DFT results

Compound	Case	Method	Remark	Dissociation energy at 0 K [eV]
gas-phase dissociation Htfac⁺ (rearranged) → CH3C(O)CHCCF3 + OH⁺	parent molecule: trifluoroacetylacetone (enol)	ωB97M-V//ωB97X-D3(BJ)	not checked against measurements	8.85
gas-phase dissociation GeH3Ph⁺ → GeH2Ph⁺ + H	-	ωB97M-V//ωB97X-D3(BJ)	not checked against measurements	1.36
Ti(NH2)⁻ formation by gas-phase elimination of atomic F from TiF(NH2)⁻	-	ωB97M-V//ωB97X-D3(BJ)	not checked against measurements	6.45
gas-phase dissociation SiF3(dmae)⁺ (rearranged) → SiF2(dmae) + F⁺	dmae: 2-dimethylaminoethoxo	ωB97M-V//ωB97X-D3(BJ)	not checked against measurements	16.26
the gas-phase dissociation Si(NMe2)⁺ → Si⁺ + NMe2	-	ωB97M-V//ωB97X-D3(BJ)	not checked against measurements	5.60
gas-phase dissociation RhMeCl2⁺ → RhCl2⁺ + CH3	-	ωB97M-V//ωB97X-D3(BJ)	not checked against measurements; a ground state's spin is unsure	2.68
SiFBrI⁻ formation by gas-phase elimination of atomic I from SiFBrI2⁻	-	ωB97M-V//ωB97X-D3(BJ)	not checked against measurements	1.38
the gas-phase dissociation NFBr2⁻ (much stretched) → NFBr + Br⁻	-	ωB97M-V//ωB97X-D3(BJ)	not checked against measurements	0.23
gas-phase fragmentation of the rearranged FeH2(CO)4⁺ cation to H⁺ and neutral FeH(CO)4	-	ωB97M-V//ωB97X-D3(BJ)	not checked against measurements; a ground state's spin is unsure	8.68
CBr⁻ formation by gas-phase elimination of atomic H from CHBr⁻	-	ωB97M-V//ωB97X-D3(BJ)	not checked against measurements	3.42
gas-phase dissociation AlMe2(OAc)⁻ → AlMe(OAc)⁻ + CH3	-	ωB97M-V//ωB97X-D3(BJ)	not checked against measurements; the ion is at best metastable	2.53
gas-phase dissociation ZrCl4(OMe2)⁻ → ZrCl3(OMe2) + Cl⁻	-	ωB97M-V//ωB97X-D3(BJ)	not checked against measurements	2.48
dissociation of gaseous NiCl2(NH3)⁺ into NiCl(NH3) and Cl⁺	-	ωB97M-V//ωB97X-D3(BJ)	not checked against measurements; a ground state's spin is unsure; spin-contaminated	6.33
gas-phase dissociation Sc(OMe)2⁻ → Sc(OMe)⁻ + OCH3	-	ωB97M-V//ωB97X-D3(BJ)	not checked against measurements	4.73
bond cleavage in isolated C3F6⁻ giving C2F3 + CF3⁻	parent molecule: hexafluoropropene	ωB97M-V//ωB97X-D3(BJ)	not checked against measurements	3.23
CHF2CF⁺ formation from gaseous CHF2CF2⁺ by neutral loss of F	parent molecule: 1,1,2,2-tetrafluoroethyl radical	ωB97M-V//ωB97X-D3(BJ)	not checked against measurements	5.94
gas-phase dissociation InCl2(OMe)⁻ → InCl(OMe) + Cl⁻	-	ωB97M-V//ωB97X-D3(BJ)	not checked against measurements	2.26
the gas-phase dissociation SnCpMe3⁻ (rearranged) → SnCpMe2⁻ (rearranged) + CH3	-	ωB97M-V//ωB97X-D3(BJ)	not checked against measurements	0.85
gas-phase dissociation MoCpF2⁺ → MoF2⁺ + Cp	-	ωB97M-V//ωB97X-D3(BJ)	not checked against measurements; a ground state's spin is unsure	5.15
gas-phase dissociation B(OiPr)2⁺ → B(OiPr) + OiPr⁺ (rearranged)	-	ωB97M-V//ωB97X-D3(BJ)	not checked against measurements	3.73
gas-phase dissociation HfCl(OMe)⁺ → HfCl⁺ + OCH3	-	ωB97M-V//ωB97X-D3(BJ)	not checked against measurements; spin-contaminated	5.33
gas-phase dissociation ZnEt⁻ → Zn + C2H5⁻	-	ωB97M-V//ωB97X-D3(BJ)	not checked against measurements	1.44
gas-phase dissociation Ir(MeCp)(cod)⁺ → Ir(MeCp) + cod⁺	cod: 1,5-cyclooctadiene	ωB97M-V//ωB97X-D3(BJ)	not checked against measurements	7.17
the gas-phase dissociation GaMe2(OH2)⁺ → GaMe(OH2) + CH3⁺	-	ωB97M-V//ωB97X-D3(BJ)	not checked against measurements	6.17